Simulation summary

formula; space group; method; remark; result
BaLa3Y2ScHfO12; P-1; DFT (r2SCAN); -; atomic volume 15 Å^3/atom
CrSc2ZnO6; No. 15; r2SCAN+U; -; atomic volume 12 Å^3/atom
V4BaO6; No. 123; DFT (r2SCAN); -; "density 5.98 g/cc; decomposition energy (negative if stable) 24 meV atom⁻¹; cohesive energy of the solid 6.04 eV/atom; DOS(E_F) 0.33 per eV per atom"
GaIr2Co5; No. 38; DFT (r2SCAN); -; E_f 0.0 eV/atom
Ca5Cu4S7; P-3m1; DFT (r2SCAN); -; atomic volume 19 Å^3/atom
phosphorus(V) sulfide (P4S10); No. 2; r2SCAN+rVV10; -; atomic volume 25 Å^3/atom
SnSrO; No. 12; DFT (r2SCAN); -; atomic volume 24 Å^3/atom
Ti2FeCoSi; Imm2; DFT (r2SCAN); -; E_f -0.4 eV/atom
TeSeO4; No. 9; AFQMC on cohesion (with the RPA's size correction); -; "AFQMC cohesive energy 3.55 eV/atom; proportion of the cohesion energy arising from correlation effects 70 %"
Sn2ZnCa; No. 166; DFT (r2SCAN); -; E_f -0.4 eV/atom
VSbP; No. 3; r2SCAN+rVV10; the magnetic order is undecided; magnetization M 0.1 μ_B/atom
MoTiZn2N4; No. 6; DFT (r2SCAN); -; atomic volume 11 Å^3/atom